Computed values

Within r²SCAN, Ni27Si36C in Cm (spin-paired calculation) is found to have a cell volume per atom of 12.7 Å3/atom.
MnFe3P2 in Pm was studied in r²SCAN, where its cell volume per atom equals 11.3 Å3/atom.